First-principles data

Calculations on ordered Al0.75Ga0.25As (P-43m) with PBEsol0 yield a calculated band gap of 2.64 eV. As measured, Al0.75Ga0.25As (alloy, F-43m) has a band gap of 2.0 eV (300 K, indirect, Schottky barrier photoresponse).

Calculations on Si2COS (Cc) (-2.4% uniaxial strain along [010], other dimensions held) with PBE yield a calculated band gap of 2.68 eV.